Calculated properties

[PET-OMat-S (machine-learned potential)] Mg2LaZnHg intermetallic in Cmcm (remark: doubtful: the cell and its end members may not have kept one structure): ΔH_mix relative to Mg2LaZn2 (I4/mmm) and Mg2LaHg2 (I4/mmm) = 2.864 meV atom⁻¹